First-principles data

Q: What does DFT (PBEsol) give for wurtzite-type GaN with magnesium substituted on 12.5% and tin on 12.5% of the cation sites (cell and ions relaxed to zero stress, one Ga36Mg6Sn6N48 SQS cell, single ferroelectric domain) (remark: not checked against measurements)?
A: The piezoelectric constant e33 is 1.01 C/m², the piezoelectric constant e31 is -0.49 C/m², the piezoelectric constant e15 is -0.32 C/m² and the piezoelectric constant e31,f of a clamped film is -0.79 C/m².

Task: estimate the DFT (LDA) result for Tm-substituted polar orthorhombic ZrO2 with Tm on 6.25% of cation sites and 1.56% of the O sites vacant to compensate it (stress-free, one Zr30Tm2O63 SQS, monodomain, 1 = long axis, 3 = polarization direction with fluorite as the nonpolar reference) (remark: not checked against measurements).
Answer: piezoelectric constant e33 -1.59 C/m², piezoelectric constant e31 -0.71 C/m², piezoelectric constant e32 -1.60 C/m², piezoelectric constant e15 -0.08 C/m² and piezoelectric constant e24 0.78 C/m²

Task: estimate the hybrid DFT (HSE06) result for Tm-substituted polar orthorhombic Hf0.5Zr0.5O2 with Tm on 6.25% of cation sites and 1.56% of the O sites vacant to compensate it (stress-free, one Hf15Zr15Tm2O63 SQS, monodomain, 1 = long axis, 3 = polarization direction with fluorite as the nonpolar reference) (remark: not checked against measurements).
Answer: piezoelectric constant e33 -1.17 C/m², piezoelectric constant e31 -1.57 C/m², piezoelectric constant e32 -1.45 C/m², piezoelectric constant e15 -0.25 C/m² and piezoelectric constant e24 0.57 C/m²

Q: What does DFT (PBEsol) give for polar orthorhombic (Pca21) ZrO2 with Se on 3.12% of the anion sites (stress-free, Zr32O62Se2 cell, single domain, axis 1 the long one and 3 along the polarization as counted from fluorite) (remark: not checked against measurements)?
A: The piezoelectric constant e33 is -1.73 C/m², the piezoelectric constant e31 is -1.24 C/m², the piezoelectric constant e32 is -2.31 C/m², the piezoelectric constant e15 is -0.24 C/m² and the piezoelectric constant e24 is 0.65 C/m².

Q: What does r²SCAN+rVV10 give for polar orthorhombic ZrO2 (space group Pca2_1) with 6.25% of the cations replaced by Mg and 12.5% by Ta (stress-free, one Zr26Ta4Mg2O64 SQS, monodomain, 1 = long axis, 3 = polarization direction with fluorite as the nonpolar reference) (remark: not checked against measurements)?
A: The piezoelectric constant e33 is -1.74 C/m², the piezoelectric constant e31 is -2.16 C/m², the piezoelectric constant e32 is -1.95 C/m², the piezoelectric constant e15 is -0.29 C/m² and the piezoelectric constant e24 is 0.72 C/m².

Task: estimate the DFT (LDA) result for o-ZrO2 (Pca2_1) anion-codoped with N (3.12% of the anion sites) and Cl (3.12% of the anion sites) (stress-free Zr32O60N2Cl2 cell, monodomain, 1 = long axis, 3 = polarization direction with fluorite as the nonpolar reference) (remark: not checked against measurements).
Answer: piezoelectric constant e33 -1.68 C/m², piezoelectric constant e31 -1.20 C/m², piezoelectric constant e32 -1.70 C/m², piezoelectric constant e15 -0.22 C/m² and piezoelectric constant e24 0.67 C/m²